Task: estimate the DFT-r2SCAN result for K2CoCuH6 (I4/mmm).
Answer: calculated band gap 0.76 eV

Q: What does G0W0 with spin-orbit coupling give for CsSbSe2 (C2/c, No. 15)?
A: The calculated band gap is 2.72 eV.

Q: What does DFT-HSE06 give for K3NaAu2As2 (P21/m, No. 11)?
A: The calculated band gap is 1.34 eV.

Task: estimate the r2SCAN+rVV10 result for PbLa4I5 (C2/m, No. 12).
Answer: calculated band gap 0.00 eV